Si(111) with every top Si atom bearing a single F, etch step (*Si)3Si• + CF4(g) → (*Si)3SiF + CF3(g) (the dangling bond taking F from CF4), 1.15 nm² cell / transition-state theory on r2SCAN+rVV10 (remark: this method missed its lab check on barriers; semilocal DFT tends to lower or remove radicals' barriers) / log10 r (r in s⁻¹ per free site) from the gas phase at 1 Torr, 25 °C: -13.3 / log10 r (r in s⁻¹ per free site) from the gas phase at 1 Torr, 250 °C: -6.1 / log10 r (r in s⁻¹ per free site) from the gas phase at 1 Torr, 600 °C: -2.0 / log10 of the unimolecular rate constant in s⁻¹ at 25 °C, adsorbed state to transition state: -5.8 / log10 of the unimolecular rate constant in s⁻¹ at 250 °C, adsorbed state to transition state: 2.2
a-SiO₂ slab carrying 1.4 free OH per nm² of surface, etch step (*O)2SiF2 + HCl(g) → (*O)SiClF2 + *OH (HCl breaking the Si-O back bond; once the site has reacted with 1 HF), at the Si that starts bonded to F at 1.58, F at 1.58, O at 1.59 and O at 1.60 Å, whose 1.60 Å bond breaks, 1.45 nm² cell / transition-state theory on HSE06-D3(BJ)//r2SCAN+rVV10 (remark: r2SCAN+rVV10 missed its lab check on barriers; one patch of a glass that a learned potential made; one site of one small amorphous model; the surface is metastable, as it has a lower form) / log₁₀ of the barrier-crossing rate (s⁻¹ per free site) from the gas phase at 25 °C and 1 Torr: -12.4 / log₁₀ of the barrier-crossing rate (s⁻¹ per free site) from the gas phase at 250 °C and 1 Torr: -6.1 / log₁₀ of the barrier-crossing rate (s⁻¹ per free site) from the gas phase at 600 °C and 1 Torr: -2.7 / common logarithm of the rate coefficient in s⁻¹ for crossing the barrier from the adsorbed state at 25 °C: -8.3 / common logarithm of the rate coefficient in s⁻¹ for crossing the barrier from the adsorbed state at 250 °C: 0.1 / common logarithm of the rate coefficient in s⁻¹ for crossing the barrier from the adsorbed state at 600 °C: 4.6